Computed values

Calculations on monoclinic Pb3In4GeTe4 [Pm] with DFT (LDA) (remark: doubtful: it includes the strain energy of another functional's geometry) yield an energy of mixing from InGeTe and InPbTe in the R-3m structure of 2.746 meV/atom.

Calculations on monoclinic Al5P2As3(100) [C2] (8.8 Å thick film) with DFT (PBEsol) yield a calculated band gap of 0.36 eV.

Calculations on Pt_Ni in tetragonal Ga5Ni [I4/mcm] (site fraction 1/4) with DFT (PBEsol) (remark: doubtful) yield a density of states within about 0.4 eV of the Fermi level of 0.244 states/eV per atom.

With hybrid DFT (HSE06), we obtain for monoclinic WRe4Ta2 [C2/m] a density of states within about 0.4 eV of the Fermi level of 0.500 states/eV per atom and an energy of mixing from Ta2W5 and Ta2Re5 in the C2/m structure of -45.42 meV/atom.

With DFT (r2SCAN), we obtain for trigonal Sn3Pb3SSe5 [P3m1] a lattice constant a of 4.280 Å and a lattice constant c of 21.23 Å.

With hybrid DFT (HSE06), we obtain for a (110) film of MnAu8Cu2 (about 8 Å thick (on the ordered crystal's own axes), with Pd for the outermost Au) (remark: doubtful: the result may have an error that comes from the set-up or the analysis) a largest spin moment on one atom of 4.463 μB.

Calculations on Mg4Au3Ga [P4/mmm] with PBEsol+D3(BJ) yield a density of states within about 0.2 eV of the Fermi level of 0.288 states/eV per atom.

Calculations on rhombohedral RuY3O6 [R-3] with PBEsol+DMFT yield a largest lasting moment of a d shell in the paramagnet of 1.797 μB and a largest instantaneous moment of a d shell of 2.113 μB.